Simulation summary

intermetallic NiWMoAl (space group #216) | r2SCAN (remark: doubtful: a missing or small moment may come from starting with too little spin, or none) | formation energy from the elements 0.07 eV per atom
cassiterite (tin dioxide) | AM05 | electron effective mass 0.19 m_0 [experiment: electron mass = 0.3 m_e (density-of-states)]
intermetallic LaPd₂ (space group #191), using the LaCu₂ cell parameters | PBEsol | electronic density of states near the Fermi level (within about 0.2 eV) 0.681 states/eV per atom | Fermi velocity averaged over the Fermi surface 3.850 10⁵ m/s | direction-averaged ωp 3.971 eV | intraband plasma energy for polarisation parallel to the basal plane 3.970 eV | Drude plasma energy ħω_p along the c axis 3.972 eV | orientationally averaged ρλ figure of merit 13.58 10⁻¹⁶ Ω m²
intermetallic LuAu₂ (space group #139) | PBEsol | electron-phonon resistivity at 300 K 8.0 μΩ·cm